We ran HSE06 on Ba2HgSbBi (space group Cmc21) (+1.5% biaxial strain in the (001) plane) and found that its calculated band gap Eg is 0.3 eV. We ran HSE12s on V2PtS6 (space group C2/m) (at 6 GPa) and found that its calculated band gap Eg is 0.0 eV. We ran r²SCANh on Sn2As2Te5 (space group P-3m1) (biaxially strained by -1.5% in the (0001) plane) (remark: doubtful) and found that its calculated band gap Eg is 0.5 eV. We ran PBEsol on Pd3Au4FeMn (space group P1) and found that its calculated band gap Eg is 0.0 eV.